crystal  symmetry  system  functional  result
LaY7O12  C2/c, #15  conduction electrons  HSE06 with spin–orbit coupling  thermopower at 900 K for a doping level of 1e+18 cm⁻³ -582 μV K⁻¹; thermopower at 900 K for a doping level of 1e+19 cm⁻³ -385 μV K⁻¹; thermopower at 900 K for a doping level of 1e+20 cm⁻³ -201 μV K⁻¹; thermopower at 900 K for a doping level of 1e+21 cm⁻³ -71 μV K⁻¹
BiTeI  P3m1  -  r²SCAN+rVV10  root-mean-square displacement of Bi along one axis at 0 K 0.039 Å; root-mean-square displacement of Te along one axis at 0 K 0.043 Å; root-mean-square displacement of I along one axis at 0 K 0.047 Å